Q: What does rev-vdW-DF2 give for the elementary step CH3O* + * → HCHO* + H* on NbSi2(10-12) with Si termination (remark: this method missed its lab check)?
A: The activation barrier relative to the adsorbed reactant is 1.55 eV.

Task: estimate the RPBE//rev-vdW-DF2 result for the CH3CHC* → CH2CHC* + H* step on ruthenium/silicon-terminated CsCl-type RuSi(110) (remark: not checked against measurements).
Answer: surface reaction energy ΔE, each adsorbate in its own cell 0.60 eV

Q: What does RPBE give for an ordered alloy with Cd on 1 of 8 Al sites in AlN [P63mc] (wurtzite structure, neutral Al7CdN8 cell of symmetry P3m1, in tension along [0001], other stresses relaxed) (remark: not checked against measurements; earlier instabilities weren't tested)?
A: The ideal strength in tension (first peak of the true stress vs. strain curve) is 27.7 GPa, the engineering tensile strain at peak stress is 12.5 % and the Δσ_ideal/σ_ideal(pure host) is -22.1 %.

Task: estimate the DD-PBE0 on HSE06 geometries result for Ti_{i} in β-silicon nitride (charge 0, spin 1, about Ci symmetry, nucleus: Si with 4 N at 1.72 to 1.75 Å, 2.8 Å from the atom with the most spin, mean of 2 alike) (remark: this charge is never the stable one; the isotropic part lacks core polarization).
Answer: isotropic ²⁹Si hyperfine parameter A_iso -0.56 MHz and anisotropic ²⁹Si hyperfine constant b (A∥ = a + 2b) -1.17 MHz

Q: What does r2SCAN give for the 24 Ga atoms in melt-quenched amorphous InGaZnO4 (quench rate 270 K/ps) (quenched structure 5, no defects) (remark: not checked against measurements; a learned potential made the glass)?
A: The initial-state Ga 1s core-level shift (CLS) from the mean binding energy of all Ga sites, averaged over the 16 with 4 O nearest neighbours is 0.01 eV and the initial-state Ga 1s core-level shift (CLS) from the mean binding energy of all Ga sites, averaged over the 8 with 5 O nearest neighbours is -0.02 eV.

Task: estimate the transition-state theory on rev-vdW-DF2//r2SCAN+rVV10 result for bis(ethylbenzene)molybdenum adsorbed on a full inhibitor layer of aniline (bound by aniline + OH* → C6H6N* + H2O; 4.5 per nm²) on non-crystalline Al2O3 with 7.2 surface OH groups per square nanometer (1.11 nm² surface unit cell, gas-phase pressure of 10 Pa) (remark: not checked against measurements; crowded by its periodic images; one patch of a glass that a learned potential made; the slab has a lower form; with estimated vibrations).
Answer: common logarithm of the fraction of sites occupied by the intact molecule at equilibrium at 250 °C, disregarding reactions -9.1

Q: What does r2SCAN+rVV10 with HSE06 band edges give for B_{Se} in 2H-tungsten diselenide?
A: The highest thermodynamically stable charge state is 0.00 e and the lowest charge state that is stable is -1 e.

Task: estimate the PBE0-D3(BJ)//ωB97X-D3(BJ) result for the gas-phase dissociation CuCp(PH3) → CuCp + PH3 (remark: not checked against measurements).
Answer: dissociation energy at 0 K 1.83 eV

Q: What does DD-RSH-CAM give for S_{Sb} in AlSb (aluminum antimonide) (remark: spin-orbit coupling matters here, and is left out; not converged with the cell's size; a charge may not be stable; this method missed its lab check)?
A: The (0/−1) acceptor level above the valence band is 1.77 eV and the (0/−1) acceptor level below the conduction band is 0.02 eV.

Task: estimate the transition-state theory on r2SCAN+rVV10 result for the reaction [C8H20NSi]* + HfCl4 → Cl* + [C8H20NSi]HfCl3* at a full inhibitor layer of butyl(dimethylamino)dimethylsilane (bound by SiMe2(nBu)(NMe2) → SiC8H20N* + ½ H2; 2.0 per nm²), less one molecule per cell, on clean tungsten (110) surface (1.48 nm² surface unit cell, gas-phase pressure of 10 Pa) (remark: not checked against measurements; from a constrained structure, not a true saddle; the product can fall back, so it assumes a further step that takes 1 s; with estimated vibrations).
Answer: base-10 logarithm of the per-site net rate in s⁻¹ at 150 °C, assuming no competing reactions -15.4, base-10 logarithm of the per-site net rate in s⁻¹ at 250 °C, assuming no competing reactions -15.1 and base-10 logarithm of the per-site net rate in s⁻¹ at 350 °C, assuming no competing reactions -14.9

Task: estimate the r2SCAN+rVV10//rev-vdW-DF2 result for the reaction CCHCHCHCCH2CH2CO* → CCHCHCHCCHCH2CO* + H* on Rh(211) (remark: the same calculation in rev-vdW-DF2 missed its lab check; the slab's lower magnetic state isn't used).
Answer: activation barrier relative to the adsorbed reactant 0.38 eV

Q: What does CCSD(T)//PBE0-D3(BJ) give for the gas-phase reaction [InF3]2 → 2 InF3?
A: The dissociation enthalpy ΔH at 298 K is 203.1 kJ/mol.

Task: estimate the ωB97X-V result for an intermediate in the gas-phase exchange of ligands between WOF4 and BH3 to give WH(O)F3 and BH2F (S = 0, new bonds formed and old bonds not yet broken).
Answer: W···B separation in the additional bonding contact between the reactants 2.62 Å, Mayer bond order for the additional inter-reactant W-B bond 0.23 and Hirshfeld fragment charge (first reactant) 0.08 e

Task: estimate the harmonic transition-state theory on optB88-vdW//rev-vdW-DF2 result for the surface reaction SiCl3N(C(CH3)(NCH(CH3)2))(CH(CH3)2)(ads) → iPr-amd(ads) + SiCl3(ads) on the Co/Si termination of CoSi(100) (iPr-amd: N,N'-diisopropylacetamidinate) (remark: the same calculation in rev-vdW-DF2 missed its lab check on barriers; a lower, chelated state may have been missed; only an estimate, as no saddle converged; further bonds break past the saddle).
Answer: log10 of the forward rate constant in s⁻¹ at 200 °C 2.4, log10 of the forward rate constant in s⁻¹ at 300 °C 3.9 and log10 of the forward rate constant in s⁻¹ at 400 °C 5.0

Task: estimate the rev-vdW-DF2 result for the decomposition of SiClF* into SiCl* and F* over Si/Ti-terminated TiSi2(131) in the C54 phase (lattice constants ordered a < b < c).
Answer: TS F···Si distance (bond cleavage) 2.23 Å, ν‡ (magnitude of the imaginary frequency, fixed slab) 166 cm⁻¹, net Bader charge of the adsorbate at the transition state -0.92 e and ZPE correction to the forward barrier -0.02 eV

Task: estimate the HSE06 ΔSCF on r2SCAN+rVV10 geometries result for a Nb atom (in C16H41N4Nb; bonded to 4 N, and to O of the surface) of reacted Nb(NtBu)(NEt2)3 (turned into C16H41N4Nb (with H2 from the slab, on O)) on (101) surface of α-cristobalite SiO2 with a single-silanol density of 4.9 nm⁻² (adsorbed at a surface density of 0.61 × 10¹⁴ per cm²) (remark: not checked against measurements; other products may be lower; less sure for a transition metal in a compound).
Answer: core-level Nb 3d5/2 binding-energy shift (relative to Nb bonded to 4 N in gaseous Nb(NtBu)(NEt2)3) 1.73 eV

Q: What does r2SCAN-D4//ωB97X-D3(BJ) give for gaseous ZrMe (name: methylzirconium) (remark: not checked against measurements; a ground state's spin is unsure)?
A: The IP_vert is 6.16 eV, the adiabatic ionization potential is 6.14 eV, the EA_v is 0.65 eV and the adiabatic electron affinity is 0.69 eV.

Q: What does HISS give for an In dangling bond (backed by two As and one O) with Si in place of the In near the interface of HfO2 on In-terminated InAs(001) (distance into InAs from interface 1: 0.2 Å (upper cation-terminated (001) face of InAs, HfO2 overlayer)) (remark: one site in one model; one charge is only metastable; a nearby site is lower; a lower state of another sort isn't counted; its depth differs with its charge; the same calculation in HSE06 missed its lab check)?
A: The ε(+2/+1) − E_VBM, InAs is -0.66 eV.

Task: estimate the one-shot HSE06 on r2SCAN+rVV10 orbitals and geometries result for a substrate-free film of 4 cation layers cut parallel to (0001) from a wurtzite-type GaN crystal (P63mc) (2×2 supercell, 3 F⁻ adsorbed on the positive surface and as many H⁺ on the negative surface per 35 Å² cell) (remark: this method missed its lab check; sensitive to the arrangement of H; the k-mesh can miss a band edge).
Answer: depth of the bulk valence band maximum below the vacuum level of the positive polar face 8.11 eV and bulk-referenced IP on the negative side of the polarization 4.90 eV

Q: What does CCSD(T)//ωB97X-D3(BJ) give for the gas-phase dissociative ionization e⁻ + Al(tBu)Cl2 → Al(tBu)Cl + Cl⁺ + 2 e⁻ (remark: not checked against measurements)?
A: The thermodynamic energy threshold E_thr at 0 K is 17.95 eV.

Q: What does scalar-relativistic r2SCAN give for the argon–vanadium neutral-atom pair in isolation (lowest electronic state found, unrestricted calculation)?
A: The total spin squared ⟨S²⟩ at an interatomic distance of 0.5 Å is 0.75, the total spin squared ⟨S²⟩ at an interatomic distance of 0.6 Å is 0.75, the total spin squared ⟨S²⟩ at an interatomic distance of 0.7 Å is 0.75, the total spin squared ⟨S²⟩ at an interatomic distance of 0.8 Å is 3.76, the total spin squared ⟨S²⟩ at an interatomic distance of 0.9 Å is 3.75 and the total spin squared ⟨S²⟩ at an interatomic distance of 1 Å is 8.75.

Task: estimate the harmonic transition-state theory on RPBE//rev-vdW-DF2 result for breakdown of Al(CH3)Cl already adsorbed on molybdenum (110) into AlCl* and CH3* (remark: a pose with a barely broken bond is lower).
Answer: log10 of the forward rate constant in s⁻¹ at 200 °C 5.7, log10 of the forward rate constant in s⁻¹ at 300 °C 6.8 and log10 of the forward rate constant in s⁻¹ at 400 °C 7.5

Q: What does r2SCAN+rVV10 give for an F atom (bonded to C; one of 6 alike) of intact adsorbed hexafluoroacetylacetone (enol) on clean CoSi2(111) surface with Si–Co–Si trilayer termination (adsorbed at a surface density of 0.91 × 10¹⁴ per cm²)?
A: The d(F–C) is 1.34 Å and the height along the surface normal, measured from the adsorbate-free slab's topmost heavy atom is 3.9 Å.

Task: estimate the r2SCAN result for Nb on Al's site at the antiphase boundary on (112) in RuAl [Pm-3m] (with a shift of 1/2[11-1], after sliding sideways from the ideal structure).
Answer: niobium Bader net charge at the nearest site to the fault plane 1.00 e, shortest interatomic distance from Nb at the site adjacent to the fault plane (closest site) 2.544 Å, Bader charge of Nb far from the fault 1.37 e, dNN(Nb) far from the fault 2.615 Å and relaxation volume far from the fault 5.4 Å^3